DFT results

[DFT-r2SCAN] SnCd2Se3 in I4/mmm (remark: doubtful: it includes the strain energy of another functional's geometry): formation energy from the elements = -0.55 eV/atom
[rev-vdW-DF2] rhombohedral tin monocarbide (SnC) in No. 160: formation energy from the elements = 1.21 eV/atom
[DFT (LDA)] Si3C2Ge in P3m1 (remark: doubtful: it includes the strain energy of another functional's geometry): formation energy from the elements = 0.18 eV/atom
[DFT-PBEsol] TiTaSi2 in Pmm2: formation energy from the elements = -0.46 eV/atom
[PET-OMat-S+D3(BJ) (machine-learned potential)] monoclinic Ag2BiSbS4 in No. 12: formation energy from the elements = -0.31 eV/atom
[MACE-MPA-0 (machine-learned potential)] rhombohedral Sc2LaAlO6 in No. 146: formation energy from the elements = -3.42 eV/atom
[PET-OMat-S (machine-learned potential)] monoclinic VMo3N2 in No. 12: formation energy from the elements = -0.45 eV/atom
[DFT-PBEsol] WAl5 in P6322 (remark: doubtful: it includes the strain energy of another functional's geometry): formation energy from the elements = -0.16 eV/atom